DFT results

At the r²SCANh level, B1 RbCl shows an ω_max(Γ) with LO-TO splitting of 173 cm-1 and an ωLO(Γ) of 173 cm-1. In the lab, RbCl (Fm-3m) shows a zone-centre LO phonon of 173 cm⁻¹ (infrared reflectivity oscillator fit).